Calculated properties

r2SCAN meta-GGA gives triclinic CuZrF<sub>6</sub> [P-1] a magnetic moment of 0.00 μB/atom. r2SCAN+U predicts that rhombohedral MnTiF<sub>6</sub> [R-3] has a magnetic moment of 0.00 μB/atom. r2SCAN meta-GGA predicts that monoclinic NaOH has a magnetic moment of 0.00 μB/atom. DFT (PBE) gives monoclinic KVP<sub>2</sub>S<sub>7</sub> [C2] a magnetic moment of 0.00 μB/atom. r2SCAN meta-GGA predicts that cubic perovskite AgZnF<sub>3</sub> has a magnetic moment of 0.00 μB/atom. r2SCAN meta-GGA gives orthorhombic CsMnCrTe<sub>2</sub> [Cccm] a magnetic moment of 0.00 μB/atom. DFT (PBE) gives orthorhombic TmNiBe<sub>2</sub> [Cmcm] (remark: 4f moments left out) a magnetic moment of 0.00 μB/atom. r2SCAN meta-GGA predicts that monoclinic GdPt<sub>2</sub>Ge<sub>2</sub> [C2/m] has a magnetic moment of 0.00 μB/atom. r2SCAN+rVV10 gives rhombohedral BiIn<sub>2</sub>Te<sub>2</sub> [R-3m] a magnetic moment of 0.00 μB/atom. r2SCAN meta-GGA predicts that LiGaO2 [P3221] has a magnetic moment of 0.00 μB/atom. r2SCAN+rVV10 predicts that trigonal ZnCoO<sub>2</sub> [P3m1] has a magnetic moment of 0.00 μB/atom. DFT (PBE) predicts that orthorhombic W<sub>3</sub>CoB<sub>3</sub> [Cmcm] has a magnetic moment of 0.00 μB/atom. rev-vdW-DF2 gives Zr2AgH2 [I4/mmm] a magnetic moment of 0.00 μB/atom. r2SCAN meta-GGA gives Ti3V3Sn2 [R32] a magnetic moment of 0.00 μB/atom. DFT (PBE) gives orthorhombic K<sub>2</sub>PdP<sub>2</sub> [Cmcm] a magnetic moment of 0.00 μB/atom. r2SCAN+rVV10 gives tetragonal Rb<sub>3</sub>SbO<sub>2</sub>Cl<sub>4</sub> [P4/mbm] a magnetic moment of 0.00 μB/atom. DFT (PBE) predicts that orthorhombic CeBC<sub>3</sub> [Amm2] has a magnetic moment of 0.09 μB/atom. DFT (PBEsol) predicts that monoclinic Rb<sub>3</sub>K<sub>7</sub>Cd<sub>3</sub>O<sub>8</sub> [Cm] has a magnetic moment of 0.00 μB/atom. r2SCAN meta-GGA gives tetragonal Ba<sub>3</sub>Nb<sub>4</sub>O<sub>12</sub> [I4/mmm] a magnetic moment of 0.00 μB/atom. r2SCAN meta-GGA predicts that tetragonal Fe<sub>2</sub>RhSi [P4/nmm] has a magnetic moment of 1.27 μB/atom. DFT (PBE) gives CsTlI2 [P4/mmm, tetragonal] a magnetic moment of 0.00 μB/atom. HSE06 hybrid DFT gives orthorhombic LiFeO<sub>2</sub> [Pnnm] a magnetic moment of 0.00 μB/atom. r2SCAN meta-GGA gives monoclinic KIO<sub>4</sub> [P2/c] a magnetic moment of 0.00 μB/atom. r2SCAN+rVV10 gives tetragonal Cs<sub>3</sub>Li<sub>2</sub>Tl<sub>3</sub>Br<sub>12</sub> [P-4m2] a magnetic moment of 0.00 μB/atom. DFT (PBE) gives K5IO6 [Cm] a magnetic moment of 0.00 μB/atom. r2SCAN meta-GGA predicts that monoclinic BiUTaO<sub>6</sub> [Pc] (remark: the magnetic order is undecided) has a magnetic moment of 0.22 μB/atom. r2SCAN meta-GGA predicts that orthorhombic V<sub>2</sub>N [Pnnm] has a magnetic moment of 0.00 μB/atom. DFT (PBE) predicts that monoclinic TlFeSe<sub>2</sub> [C2/m] has a magnetic moment of 0.00 μB/atom. r2SCAN meta-GGA gives tetragonal Mn<sub>4</sub>CdZn<sub>2</sub>Al [I4/mmm] (remark: the magnetic order is undecided) a magnetic moment of 0.00 μB/atom. r2SCAN+U predicts that tetragonal Cs<sub>2</sub>MnF<sub>5</sub> [P4/mmm] has a magnetic moment of 0.00 μB/atom. r2SCAN+rVV10 predicts that CsNaIn2Te4 [P4/nbm] has a magnetic moment of 0.00 μB/atom. r2SCAN meta-GGA gives orthorhombic Co<sub>4</sub>InSe<sub>4</sub> [Cmmm] a magnetic moment of 0.00 μB/atom.